Computed values

With r2SCAN, we obtain for ZnFe4B4 in P-4m2 a V/N of 8.8 Å³ per atom.
With r2SCAN, we obtain for Na2Ge(BO3)2 in R-3m an electron band mass of 0.47 mₑ.
With r2SCAN, we obtain for BiPt2Sc5 in I4/mcm a spin polarization of the current (negative for minority spin) of 0.0 %, a smallest principal plasma frequency of 1.67 eV, a largest plasma energy ħω_p along any direction of 2.05 eV, a ρ_0λ of 28.6 10⁻¹⁶ Ω m², a resistivity–mean free path product along the most favorable axis of 24.5 10⁻¹⁶ Ω m² and a resistivity times electron mean free path along the axis where the product is largest of 31.2 10⁻¹⁶ Ω m².
With r²SCAN+rVV10, we obtain for Bi2CdSe in P63/mmc a crystal density of 7.31 g/cc, a decomposition energy (negative if stable) of 147 meV per atom, a cohesive energy of the solid of 2.50 eV per atom and a N(E_F) of 0.01 per eV per atom.
When K1.5Na0.5CrO4 (P-3m1) is measured, the refractive index is 1.728 (at 589 nm, middle principal value). Calculations on trigonal K1.5Na0.5CrO4 with r²SCAN, of the electrons alone, at long wavelengths yield a refractive index of 1.647 and a birefringence of 0.014.
With r2SCAN, we obtain for Cu4BaAs2 in R-3m a net magnetic moment μ of 0.00 Bohr magnetons per atom.
Calculations on BaAuPb3 in P4/nmm with r2SCAN yield a net magnetic moment μ of 0.00 Bohr magnetons per atom.
With r2SCAN, we obtain for Bi2TlRbS4 in C2 a V/N of 31.5 Å³ per atom.